Computed values

- MgAs2O6 (P-31m): HSE06 calculated direct band gap 5.62 eV, density ρ 5.02 g/cm^3, E_compound − E_competing phases -38 meV/atom
- B2AsP (P-4m2): HSE06 calculated direct band gap 1.71 eV